DFT results

formula & space group & system & functional & remark & result & experimental value \\
\hline
CdZn₃S₂Te₂ & Cmm2, no. 35 & +1.5% uniaxial strain along [001] & r2SCAN & - & hole mass (harmonic mean over directions) 0.287 m_e; energy relative to the unstrained cell 0.636 meV/atom; uniaxial stress, positive in tension 0.596 GPa & - \\
MgZn₂Se₃ & Imm2, no. 44 & +4.5% uniaxial strain along [001], other dimensions held & WC & - & hole mass (harmonic mean over directions) 0.294 m_e; energy relative to the unstrained cell 10.72 meV/atom; uniaxial stress, positive in tension 3.150 GPa & - \\
ordered Ge₀.₄Sn₀.₆O₂ & Cmmm, no. 65 & - & r2SCAN & - & hole mass (harmonic mean over directions) 1.485 m_e & - \\
Ga₃PAs₂ & P3m1, no. 156 & on the lattice of Al3PAs2 & r2SCAN & - & hole mass (harmonic mean over directions) 0.141 m_e & - \\
half-Heusler TaFeSb & F-43m & - & r2SCAN+rVV10 & - & hole mass (harmonic mean over directions) 0.913 m_e; shear modulus (Hill average) 99.77 GPa; Young's modulus (Hill average) 255.5 GPa; elastic constant C11 366.0 GPa; elastic constant C12 108.2 GPa & - \\
Ga₄Al₂P₃As₃ & P3m1, no. 156 & +1% uniaxial strain along [11-20] & LDA & - & hole mass (harmonic mean over directions) 0.206 m_e & - \\
GeBiSbTe4 & - & sheet & r2SCAN & - & hole mass (harmonic mean over directions) 0.365 m_e & - \\
Rb₂AgSbO₄ & P2₁/m, no. 11 & - & PBEsol & doubtful & hole mass (harmonic mean over directions) 1.682 m_e & - \\
SnSi5C6 & Cm & -2.4% biaxial strain in the (001) plane & r2SCAN & - & hole mass (harmonic mean over directions) 0.750 m_e; energy relative to the unstrained cell 20.29 meV/atom; mean in-plane stress, positive in tension -12.43 GPa & - \\
InGaS2 & - & sheet, on the lattice of InGaSe2 & PBE & doubtful & hole mass (harmonic mean over directions) 2.325 m_e & - \\
Ga₃P₂As & Cc, no. 9 & - & PBE & - & hole mass (harmonic mean over directions) 0.145 m_e & - \\
ordered InSe₀.₇₅S₀.₂₅ & P3m1, no. 156 & - & PBE+D3(BJ) & - & hole mass (harmonic mean over directions) 0.148 m_e; shear modulus (Hill average) 16.00 GPa; Young's modulus (Hill average) 40.49 GPa; elastic constant C11 67.35 GPa; elastic constant C12 23.44 GPa & - \\
LiLaHfTiO6 & F-43m & - & LAK & doubtful & hole mass (harmonic mean over directions) 1.450 m_e & - \\
Pb3SeO6 & Cmcm & at 3 GPa & r2SCAN+rVV10 & doubtful & hole mass (harmonic mean over directions) 2.405 m_e & - \\
ordered MoSe₀.₇₅Te₁.₂₅ & Pm, no. 6 & -2% biaxial strain in the (001) plane & PBE+D2 & doubtful & hole mass (harmonic mean over directions) 1.964 m_e & - \\
Hf₂GeO₆ & P3̄m1, no. 164 & - & PBE & - & hole mass (harmonic mean over directions) 1.021 m_e & - \\
CaMg3H8 & Immm & at 1.5 GPa & PBE+D3(BJ) & - & hole mass (harmonic mean over directions) 0.803 m_e & - \\
Sr₃CaPtO₆ & R3̄c, no. 167 & - & PBE & - & hole mass (harmonic mean over directions) 1.701 m_e; shear modulus (Hill average) 54.90 GPa; Young's modulus (Hill average) 139.4 GPa; elastic constant C11 161.5 GPa; elastic constant C12 67.44 GPa & - \\
HfSnTe₄ & I4̄, no. 82 & - & optB88-vdW & doubtful: the gap is so narrow that the bands may be inverted & hole mass (harmonic mean over directions) 0.489 m_e & - \\
TaNbO5 & I4mm & at 8 GPa & WC & doubtful & hole mass (harmonic mean over directions) 1.454 m_e & - \\
Cs₂Sr₂Cl₃I₃ & P4̄m2, no. 115 & - & PBEsol & doubtful & hole mass (harmonic mean over directions) 5.491 m_e & - \\
ordered MoS₀.₂₅Se₁.₇₅ & Pm, no. 6 & +1.2% uniaxial strain along [100] & PBE+D3(BJ) & - & hole mass (harmonic mean over directions) 0.872 m_e; energy relative to the unstrained cell 1.398 meV/atom; uniaxial stress, positive in tension 2.072 GPa & - \\
baddeleyite-type TiO₂ & - & -1.5% biaxial strain in the (010) plane & revPBE & - & hole mass (harmonic mean over directions) 1.045 m_e & unstrained TiO2 (anatase, I41/amd): hole mass = 0.8 m_e \\
YSc₄In₃N₈ & Pm, no. 6 & +2% biaxial strain in the (001) plane & revPBE & - & hole mass (harmonic mean over directions) 0.516 m_e & - \\